First-principles data

Calculations on D022 vanadium trialuminide in I4/mmm, #139 (absolute temperature 600 K) with DFT-r2SCAN yield a frequency at 50% cumulative lattice thermal conductivity of 213 cm⁻¹ and a frequency at 90% cumulative lattice thermal conductivity of 316 cm⁻¹. With r2SCAN+rVV10, we obtain for AgIn5Se8 in P-42m, #111 (absolute temperature 300 K) a frequency at 50% cumulative lattice thermal conductivity of 29 cm⁻¹ and a frequency at 90% cumulative lattice thermal conductivity of 65 cm⁻¹. Calculations on Ba5Nd8Mn4O21 in I4/m (at 300 K) with r2SCAN+U yield a frequency at 50% cumulative lattice thermal conductivity of 55 cm⁻¹ and a frequency at 90% cumulative lattice thermal conductivity of 331 cm⁻¹. Calculations on Rb2V3O8 in P4bm (at 300 K) with r2SCAN+U yield a frequency at 50% cumulative lattice thermal conductivity of 152 cm⁻¹ and a frequency at 90% cumulative lattice thermal conductivity of 374 cm⁻¹. Calculations on ZnGaON in Pca21 (at 600 K) with DFT-r2SCAN yield a frequency at 50% cumulative lattice thermal conductivity of 70 cm⁻¹ and a frequency at 90% cumulative lattice thermal conductivity of 181 cm⁻¹. Calculations on GaTeCl in Pnnm, #58 (absolute temperature 600 K) with r2SCAN+rVV10 yield a frequency at 50% cumulative lattice thermal conductivity of 34 cm⁻¹ and a frequency at 90% cumulative lattice thermal conductivity of 86 cm⁻¹. Calculations on SrSc2O4 in Fd-3m (at 600 K) with DFT-r2SCAN yield a frequency at 50% cumulative lattice thermal conductivity of 78 cm⁻¹ and a frequency at 90% cumulative lattice thermal conductivity of 232 cm⁻¹. With DFT-r2SCAN, we obtain for Ba2CuTeO6 in P-1, #2 (absolute temperature 300 K) a frequency at 50% cumulative lattice thermal conductivity of 47 cm⁻¹ and a frequency at 90% cumulative lattice thermal conductivity of 183 cm⁻¹.